Compound  Space group  Case  experiment  Method  Calculated band gap [eV]
coesite (silica)  C2/c  -2% biaxial strain in the (100) plane  unstrained SiO2 (amorphous, fused silica): band gap 8.9 eV  GW (G0W0 from r²SCAN)  9.12
BaSrO4  C2/m  at 12 GPa  -  DFT-PBEsol  2.33